First-principles data

compound & case & functional & result \\
\hline
monoclinic (P21/c) ZrO$_{2}$ with Y on 6.25% of cation sites and Cl on 3.12% of anion sites & stress-free, one quasi-random Zr30Y2O62Cl2 cell & r²SCAN+rVV10 & ECN of Y 6.5; mean Y bond length 2.280 Å; ECN of Zr 6.6; mean Zr bond length 2.147 Å; ECN of O 3.4; mean O bond length 2.151 Å \\
Y-doped, O-deficient tetragonal Hf$_{0.75}$Zr$_{0.25}$O$_{2}$ (P42/nmc) with Y on 12.5% of cation sites and compensating vacancies on 3.12% of O sites & stress-free, one quasi-random Hf21Zr7Y4O62 cell & r²SCAN+rVV10 & ECN of Y 7.7; mean Y bond length 2.320 Å; ECN of Hf 6.7; mean Hf bond length 2.143 Å; ECN of Zr 7.1; mean Zr bond length 2.160 Å \\